First-principles data

r²SCAN ΔSCF on r²SCAN+rVV10 geometries run on pristine (10-10)-oriented slab of wurtzite-phase ZnO, surface Zn atom (bonded to 3 O, and to N of the adsorbate; 0.3 Å above the adsorbate-free surface's top heavy atom) beside the adsorbed product of the step SiH2(NEt2)2 → SiH2(NEt2)* + NEt2*, coverage 0.75 per nm² (remark: its lab check passed, but had no case like this; its calibration, in a metal, may not carry over; the product may have lower forms) finished: BE(Zn 2p3/2) relative to E_vac of the surface prior to adsorption (single-line experimental calibration) = 1027.02 eV